Task: estimate the vdW-DF-cx result for TaWRuNi5 (Amm2).
Answer: calculated energy gap 0.00 eV

Task: estimate the MACE-MPA-0 (machine-learned potential) result for orthorhombic Mn₃NP (Cmcm).
Answer: formation energy from the elements -0.40 eV/atom

Q: What does r2SCAN+D3(BJ) give for monoclinic C₄H₄O₂ (P2₁) (remark: doubtful)?
A: The directional harmonic mean hole mass ⟨1/m_h*⟩⁻¹ is 2.991 m₀.

Task: estimate the PBEsol result for trigonal TlMgSbBr₆ (P312) (at p = 1 GPa).
Answer: directional harmonic mean hole mass ⟨1/m_h*⟩⁻¹ 1.685 m₀

Q: What does PBEsol give for orthorhombic In₂Ga₃P₅ (Imm2) ((100) plane strained biaxially by +0.8%)?
A: The V/N is 22.3 Å3/atom.

Task: estimate the HSE06+BSE result for LiP3O8 (C2/m) (on the lattice of LiAs3O8).
Answer: lowest direct exciton binding energy 1.240 eV and refractive index n at 589 nm with electron-hole interaction 1.747

Task: estimate the PBEsol result for tetragonal RuIn₃ (P4₂/mnm) (under uniaxial strain of +0.5% in the [100] direction).
Answer: V/N 22.1 Å3/atom

Q: What does r2SCAN give for BaYLiSe3 (Cmcm)?
A: The formation energy from the elements is -2.14 eV/atom.

Task: estimate the HSE06 result for tetragonal La₂MnO₄ (I4/mmm).
Answer: calculated energy gap 0.00 eV

Task: estimate the LDA (VWN) result for rhombohedral PbHfS₃ (R3m).
Answer: calculated energy gap 0.65 eV

Task: estimate the r2SCAN result for trigonal CoC₆N₆H₃ (P3̄1m) (remark: doubtful).
Answer: directional harmonic mean hole mass ⟨1/m_h*⟩⁻¹ 3.804 m₀

Q: What does vdW-DF-cx give for tetragonal Sr₃RuFe₂O₉ (P4/mmm)?
A: The magnetic moment is 0.50 Bohr magnetons per atom.

Q: What does PET-MAD-S 1.6 (machine-learned potential) give for RbLi3S2 (C2/m) (+2.25% biaxial strain in the (100) plane, other dimensions held)?
A: The strain-induced change in total energy is 3.703 meV/atom and the average in-plane stress (σ_xx + σ_yy)/2 (tensile > 0) is 1.222 GPa.

Q: What does r2SCAN give for SrCaY4O8 (Amm2)?
A: The effective mass of electrons is 0.75 m₀.

Task: estimate the MACE-MPA-0 (machine-learned potential) result for TaTi7N4 (P3m1).
Answer: B_0 189 GPa

Task: estimate the PBEsol result for orthorhombic Ti₂Fe₇ (Fmmm).
Answer: density of states N(E) averaged over approximately E_F ± 0.2 eV 1.172 states/eV per atom, spin polarisation near the Fermi level 3.70 %, G_H 61.83 GPa, modulus of elasticity (Hill average) 165.4 GPa, largest atomic spin magnetic moment 1.848 μ_B and ν_VRH 0.337